Computed values

[r2SCAN on HSE06 geometries] rutile GeO2 (space group P4_2/mnm, tetragonal), germanium-site zinc (Zn_Ge), charge +1, spin 3/2, about C2h symmetry, nucleus: O with 2 Ge at 1.86 Å and 1 Zn at 1.95 Å, 2.84 Å from the atom with the most spin, mean of 2 alike (remark: in a test radical the isotropic part was over 25% off the all-electron value): Fermi contact hyperfine coupling a_iso of ¹⁷O = -8.92 MHz, ¹⁷O anisotropic HFCC A_aniso (A∥ = A_iso + 2A_aniso) = -3.62 MHz